Computed values

a-Si2N2O with NH2, OH and NH surface densities of 1.7, 3.4 and 3.4 nm⁻², reaction O-H* + Hf(OtBu)4 → O-Hf(OtBu)3* + tBuOH (Hf(OtBu)4 = tetrakis(tert-butoxo)hafnium), supercell area 1.18 nm², p_gas = 10 Pa | transition-state theory on ωB97M-V//r2SCAN+rVV10 (remark: r2SCAN+rVV10 missed its lab check on sticking probabilities; a lower, reacted state exists; crowded by its periodic images; its edge-sharing tetrahedra may be unusually reactive; one patch of a glass that a learned potential made; the slab has a lower form) | activation energy of the reaction from the adsorbed state, from the local Arrhenius slope at 250 °C: 0.33 eV | log10 of the rate constant from the adsorbed state in s⁻¹ at 250 °C: 9.4 | log10(k_−1/s⁻¹) for the reverse step at 250 °C: 10.4 | log10 γ (γ = reaction probability per collision) at 250 °C: -0.2